DFT results

When Co5 Cr1 Na1 S7 (P3m1) is calculated with DFT-r2SCAN, the enthalpy of formation is -0.70 eV per atom.

When Co1 La1 Na1 O6 W1 (P2₁) is calculated with r2SCAN+U, the highest magnetic moment on any atom is 2.61 μB, the magnetisation μ0M is 0.00 T and the ferromagnetic stabilization energy relative to the lowest competing magnetic order is -4 meV per magnetic atom.

We ran DFT-r2SCAN on Ge1 P1 Pd5 (P4/mmm) and found that its magnetization M is 0.00 μB/atom.

We ran r2SCAN+rVV10 on AgGaP2Se6 (P-31c) and found that its enthalpy of formation is -0.27 eV per atom.